zinc-blende Si0.5Ge0.5, fluorine–tin defect pair (F_i–Sn_Ge), an ordered alloy, charge -1, atom: Si with 1 F at 1.80 Å, 3 Ge at 2.40 Å and 1 Sn at 2.63 Å, 1.8 Å from the defect; HSE06 ΔSCF on r2SCAN geometries (remark: such values missed their lab check; one k-point can split like atoms by about 0.3 eV; the frozen core may make Si's shifts 10 to 20% too large); binding-energy shift of the Si 2p photoemission peak from its position in the defect-free material: -0.01 eV
single Ti adatom on freestanding graphene with a trivacancy (V3); r2SCAN+rVV10 (remark: this method missed its lab check); Eb at the lowest-energy site, relative to the free atom (positive = bound): 8.16 eV; adsorption energy at the most stable site relative to bulk Ti, negative if more stable than the bulk: -3.29 eV; ΔE_min (ref. adatom on pristine sheet): -6.67 eV
an isolated pair of neutral Ag and La atoms, lowest electronic state found, relative to the separate atoms; scalar-relativistic LDA (remark: not checked against measurements); interaction energy at a separation of 0.8 Å: 697.9 eV; interaction energy at a separation of 0.9 Å: 433.1 eV; interaction energy at a separation of 1 Å: 266.9 eV; interaction energy at a separation of 1.1 Å: 165.4 eV; interaction energy at a separation of 1.2 Å: 103.9 eV; interaction energy at a separation of 1.3 Å: 66.00 eV
alpha-quartz silicon(IV) oxide (space group P3_221), lithium–carbon defect pair (Li_i–C_Si), charge -1, atom: C with 2 O at 1.33 to 1.36 Å, part of the defect; PBEsol ΔSCF on r2SCAN geometries (remark: such values missed their lab check); C 1s core-level shift with respect to C_Si in the 0 charge state: -5.54 eV
the gas-phase insertion WOF4 + SiCl2 → WO(SiCl2F)F3; ωB97M-V//ωB97X-D3(BJ) (remark: this method missed its lab check on activation energies); enthalpic barrier at 298 K from infinitely separated reactants along the singlet reaction path: -11.6 kJ/mol
F-covered Si(100) at 6.8 F atoms/nm², starting from the clean p(2×2) buckled-dimer surface, reaction 1/2 F2(g) → F(surface), 1.18 nm² slab cell; r2SCAN+rVV10 (remark: this method missed its lab check on metals); mean reaction energy between zero coverage and this coverage: -4.87 eV; interval-averaged reaction energy (coverage from 5.1/nm² to the current coverage): -4.88 eV
gas-phase reaction Al(CH3)I2 → Al(CH3)I + I; a collision-limit estimate on PBE0-D3(BJ) with Lindemann falloff (remark: not checked against measurements); lg(k_upper / s⁻¹) at 300 °C, 100 Pa of N2: -13.4
wurtzite GaN (space group P63mc), K on Ga's site, net spin 2 μB at charge 0 and 1 μB at charge -1; DD-r2SCAN + one-dimensional multiphonon theory with HSE06 coupling (remark: the spin is unsure; from an extrapolated curve; such values missed their lab check badly, and real capture can be far faster); σn (direct multiphonon, 300 K, q = 0): 3.2e-24 cm²
the gas-phase ligand exchange NbF5 + SiH3N(CH3)2 → Nb(N(CH3)2)F4 + SiH3F; PBE0-D3(BJ)//ωB97X-D3(BJ) (remark: not checked against measurements); molar reaction enthalpy ΔrH at T = 298 K: -35.7 kJ/mol
amorphous Al2O3 with 7.2 OH/nm², reaction Mo(CO)6 → Mo(CO)5* + CO at a full inhibitor layer of methanesulfonic acid (bound by MeSO3H + OH* → CH3SO3* + H2O; 3.6 per nm²), 1.11 nm² slab cell, gas phase at 10 Pa; transition-state theory on optB88-vdW//r2SCAN+rVV10 (remark: not checked against measurements; an unconfirmed saddle; one patch of a glass that a learned potential made; the slab has a lower form; with estimated vibrations); lg(r_net / s⁻¹) per site, competing pathways excluded, T = 150 °C: -25.0; lg(r_net / s⁻¹) per site, competing pathways excluded, T = 250 °C: -20.1; lg(r_net / s⁻¹) per site, competing pathways excluded, T = 350 °C: -16.7
initially clean amorphous HfO2 with 5.0 O atoms per nm² each replaced by 2 Cl, reaction O(surface) + 2 HCl(g) → 2 Cl(surface) + H2O(g), 1.20 nm² slab cell; RPBE//r2SCAN+rVV10 (remark: not checked against measurements; a rebuilt layer, which a real surface needn't reach; one patch of a glass that a learned potential made); mean reaction energy between zero coverage and this coverage: -0.67 eV; interval-averaged reaction energy (coverage from 2.5/nm² to the current coverage): -0.01 eV
amorphous In-Ga-Zn-O (In:Ga:Zn = 2:1:1), O atom (bonded to 1 In, 1 Ga and 2 Zn; 3.15 Å from the defect) at an O vacancy holding one H (charge -1; as H on metal; the missing O was bonded to 1 In, 1 Ga and 1 Zn; nearest metals Zn at 1.9 Å, In at 2.2 Å, Ga at 2.4 Å, Ga at 3.0 Å and Ga at 3.4 Å); r²SCAN (remark: not checked against measurements; a learned potential made the glass; metals trap two of the electrons, and in HSE06 such forms are almost never as stable as charge +1; includes a lasting rearrangement of the glass; without the cell's charged background, about 0.2 eV higher per unit of positive charge; with the core hole its sign may differ); initial-state ΔBE(O 1s) vs. the O mean in the defect-free film: -0.41 eV; O 1s binding energy shift without final-state effects, relative to the same atom in the absence of the defect: -0.07 eV
gas-phase dissociative ionization e⁻ + BCl2(NEtMe) → BCl(NEtMe) + Cl⁺ + 2 e⁻; B2GP-PLYP-D3(BJ)//ωB97X-D3(BJ) (remark: not checked against measurements); thermochemical threshold at 0 K: 17.97 eV
monoclinic gallium sesquioxide, carbon in an interstitial position (C_i), charge state +4; r²SCAN; mean QTAIM charge q(O) of 2 atoms 3.0 Å from the centre of the defect: -1.30 e; mean QTAIM charge q(Ga) of 2 atoms 3.2 Å from the centre of the defect: 2.00 e; mean QTAIM charge q(O) of 2 atoms 3.4 Å from the centre of the defect: -1.28 e; net atomic charge from Bader analysis for one O atom 3.8 Å from the center of the defect: -1.29 e
Pca2₁ Hf0.5Zr0.5O2 with 6.25% Ge on the cation sites, (001) film, biaxial strain ε = -3%, one Hf15Zr15Ge2O64 quasirandom cell, lowest-lying unconstrained +P to −P path found, 32 f.u.; PBEsol (remark: not checked against measurements); ferroelectric switching energy barrier: 18.9 meV per formula unit
hydrogen impurity at the CSL Σ5 (310)[001] symmetric tilt boundary in fcc rhodium, Γ = 1/0.91 atoms/nm²; RPBE (remark: the same calculation in r2SCAN missed its lab check); E_seg,min (from a bulk Rh interstitial site, negative if bound): -0.30 eV
bare Ru(0001) surface, bis(ethylcyclopentadienyl)ruthenium adsorbed on a full inhibitor layer of (dimethylamino)trimethylsilane (bound by SiMe3(NMe2) → SiC5H14N* + ½ H2; 1.9 per nm²), less one molecule per cell,, in-plane cell area 1.57 nm²; transition-state theory on r2SCAN+rVV10 (remark: not checked against measurements; with estimated vibrations); Arrhenius parameter Ea of molecular desorption at 250 °C: 1.21 eV; log₁₀ of the Arrhenius prefactor for desorption of the intact molecule, in s⁻¹, at 250 °C: 18.5; log10(k_des/s⁻¹) for molecular desorption at 150 °C: 4.1; log10(k_des/s⁻¹) for molecular desorption at 250 °C: 6.9; log10(k_des/s⁻¹) for molecular desorption at 350 °C: 8.7
amorphous InGaZnO4, Ga atom (neighbours O at 1.84, 1.84 and 1.94 Å; H at 1.54 Å; nearest metal Ga at 3.04 Å; 1.54 Å from the defect) at an O vacancy holding two H (charge 0; as two H on metals; the missing O was bonded to 2 In and 1 Ga; nearest metals In at 2.0 Å, Ga at 2.0 Å, In at 2.9 Å, Ga at 3.6 Å and Ga at 3.9 Å); r²SCAN (remark: not checked against measurements; a learned potential made the glass; includes a lasting rearrangement of the glass; with the core hole its sign may differ); initial-state ΔBE(Ga 1s) vs. the Ga mean in the defect-free film: -0.21 eV; Ga 1s binding energy shift without final-state effects, relative to the same atom in the absence of the defect: -0.19 eV
the gas-phase dissociative ionization e⁻ + SnH3F → SnH3⁺ + F + 2 e⁻; PBE0-D3(BJ)//ωB97X-D3(BJ) (remark: not checked against measurements); thermochemical threshold at 0 K: 12.50 eV
gaseous Ge(SiMe3)Cl3⁻, doublet, anion of: trichloro(trimethylsilyl)germane; ωB97X-D3(BJ); Ge–Si interatomic distance: 2.386 Å; minimum Ge–Cl distance between central atom and ligand: 2.237 Å; maximum centre-to-ligand Ge–Cl distance: 2.406 Å; narrowest Cl–Ge–Cl angle: 101 deg; largest Cl–Ge–Cl bond angle: 153 deg; minimum Cl-Ge-Si angle: 96 deg
gaseous OsF, name: osmium monofluoride; r2SCAN-D4//ωB97X-D3(BJ) (remark: not checked against measurements; includes a large, rough spin-orbit shift); IP_vert: 8.99 eV; adiabatic ionisation energy: 8.97 eV; electron affinity (vertical): 1.41 eV; adiabatic electron affinity: 1.61 eV
single P adatom on the Cu(100) surface; transition-state theory on RPBE with r2SCAN+rVV10's prefactor (remark: the same calculation in r2SCAN+rVV10 missed its lab check on barriers); single-path hopping rate in the most favourable direction at 25 °C: 5.7e-06 s⁻¹; single-path hopping rate in the most favourable direction at 100 °C: 0.024 s⁻¹; single-path hopping rate in the most favourable direction at 250 °C: 330 s⁻¹; single-path hopping rate in the most favourable direction at 400 °C: 65000 s⁻¹
amorphous organosilica (SiCOH) with a quarter of its siloxane linkages replaced by Si-CH2-Si (represented by Si32C16O48H32), reaction Si-O + HCl → Si-Cl + H-O of one molecule with one Si-O bond, at one 1.62 Å bond picked as typical, with the attacked Si bonded to 3 O and 1 C, and the leaving O to 2 Si at an angle of 142° to the bond, before the molecule comes; r2SCAN+rVV10 (remark: the glass is a bond-switching model); net atomic charge on the attacked Si (Bader): 3.17 e; atoms-in-molecules (AIM) net charge of the leaving oxygen: -1.64 e
SiIN(C(CH3)(NCH(CH3)2))(CH(CH3)2) adsorbed on the mixed Co/Si termination of CoSi(100); optB88-vdW//rev-vdW-DF2 (remark: the same calculation in rev-vdW-DF2 missed its lab check); E_f vs. CH4(g), NH3(g), SiH4(g), HI(g) and H2(g): 3.06 eV
Al(CH3)2Cl2 adsorbed on Al-terminated Al3Ti(110); RPBE//rev-vdW-DF2 (remark: the same calculation in rev-vdW-DF2 missed its lab check); formation energy relative to Al(s), CH4(g), HCl(g) and H2(g): -1.44 eV
aluminium nitride, strontium at the aluminum position (Sr_Al), direction-averaged, q = -1, n_def = 1e20 cm⁻³, carrier-phonon scattering not included; r2SCAN + T-matrix and Boltzmann transport (remark: this method missed its lab check on dopants that give free carriers; the defect's scattering is probably a little low); relative lowering of the 300 K lattice thermal conductivity: 67 %; additional thermal resistivity at 300 K: 5.8 m K/kW
Mo(CO)6 on Mo/N-terminated β-Mo2N(001); r2SCAN+rVV10//rev-vdW-DF2 (remark: the same calculation in rev-vdW-DF2 missed its lab check); ΔE_ads (negative for stable adsorption): -4.10 eV; formation energy relative to Mo(s), CH4(g), H2O(g) and H2(g): 9.06 eV
isolated Cu atom on a suspended pristine 1H-TaS2 monolayer; RPBE on rev-vdW-DF2 geometries (remark: the same calculation in r2SCAN+rVV10 missed its lab check); Eb at the lowest-energy site, relative to the free atom (positive = bound): 2.45 eV; saddle-point energy for permeation relative to the free atom: 0.82 eV
amorphous In-Ga-Zn-O (In:Ga:Zn = 1:1:2), Ga atom (bonded to 4 O; 2.25 Å from the defect) at interstitial H (charge -1; as a hydroxyl; nearest metals Ga at 2.3 Å, Zn at 2.4 Å, Zn at 2.5 Å, Ga at 2.6 Å and In at 2.8 Å); r²SCAN (remark: not checked against measurements; a learned potential made the glass; metals trap two of the electrons, and in HSE06 such forms are almost never as stable as charge +1; includes a lasting rearrangement of the glass; without the cell's charged background, about 0.2 eV higher per unit of positive charge; with the core hole its sign may differ); initial-state ΔBE(Ga 1s) vs. the Ga mean in the defect-free film: 0.16 eV; Ga 1s binding energy shift without final-state effects, relative to the same atom in the absence of the defect: 0.23 eV
gaseous Rh(NO), name: nitrosylrhodium; ωB97X-D3(BJ); Rh Hirshfeld charge: 0.15 e; Hirshfeld charge on the nitrosyl ligand: -0.15 e
diffusion of the Al self-interstitial along the coincidence interface of RuAl(110) with Ti-terminated TiN(111), near-coincidence 13:21 cell, rotated through 11.3°, TiN layer under 1.7% and -1.2% in-plane strain; PBEsol (remark: the same calculation in r2SCAN missed its lab check; an idealized interface; the defect's lowest form includes an antisite, and might come apart; may depend on the cell's width); migration energy barrier in the [001] direction: 1.07 eV; migration energy barrier in the [1-10] direction: 1.07 eV
cubic columbium (space group Im-3m), pure shear stress on the (001) plane in the [100] direction; PBEsol (remark: the same calculation in r2SCAN missed its lab check; the crystal gives way abruptly); ideal shear strength (first maximum of the true stress): 14.3 GPa